HSE06+D3 gives a 2D form of Li2PtBr6 [P-31m] (2-layer slab) a mean NN distance of 2.519 Å, a geometric thickness (center to center of the outermost atoms) of 9.330 Å and a mean layer spacing of 6.447 Å.
DFT (PBEsol) gives the V2Fe3Al (101) surface [P4/mmm] (10.8 Å thick) a mean NN distance of 2.349 Å, a separation of the film's two opposite outermost atomic planes of 9.692 Å and a smallest interatomic separation of 2.186 Å.
r2SCAN meta-GGA predicts that the AuSnSb2 (100) surface [Cmmm] (5.9 Å thick) has a mean NN distance of 2.766 Å, a separation of the film's two opposite outermost atomic planes of 2.825 Å and a smallest interatomic separation of 2.736 Å.
HSE06 hybrid DFT predicts that the Mg3SeTe2 (010) surface [Cc] (13.3 Å thick) has a mean NN distance of 2.620 Å, a separation of the film's two opposite outermost atomic planes of 11.54 Å and a smallest interatomic separation of 2.500 Å.
r2SCAN meta-GGA predicts that the YScInN3 (100) surface [P4/nmm] (8.3 Å thick) has a mean NN distance of 2.232 Å, a separation of the film's two opposite outermost atomic planes of 6.694 Å and a smallest interatomic separation of 2.157 Å.
DFT (PBEsol) gives the Ti2NbAl3 (11-20) surface [P-3m1] (6.8 Å thick) a mean NN distance of 2.674 Å, a separation of the film's two opposite outermost atomic planes of 4.874 Å and a smallest interatomic separation of 2.613 Å.
DFT (PBEsol) predicts that the Sc6RuCo (100) surface [I4/mmm] (6.7 Å thick) has a mean NN distance of 2.729 Å, a separation of the film's two opposite outermost atomic planes of 4.484 Å and a smallest interatomic separation of 2.514 Å.
r2SCAN meta-GGA predicts that the La2CuSi (11-20) surface [R3m] (4.2 Å thick) has a mean NN distance of 2.601 Å, a separation of the film's two opposite outermost atomic planes of 2.614 Å and a smallest interatomic separation of 2.362 Å.